Computed values

Task: estimate the PBE0-D3(BJ) result for the gas-phase reaction InBr3(NH3) → InBr3 + NH3 (remark: this method missed its lab check).
Answer: bond dissociation enthalpy at 298 K 110.7 kJ/mol and reaction entropy at 298 K and 1 bar 132 J/(mol K)

Task: estimate the CCSD(T)//PBE0-D3(BJ) result for the gas-phase reaction BiH2(OH) → BiH2 + OH (remark: not checked against measurements).
Answer: bond dissociation enthalpy at 298 K 278.0 kJ/mol